Computed values

When AgCd2InSe4 (I-42m) is calculated with r2SCAN meta-GGA, the K_0 is 51 GPa.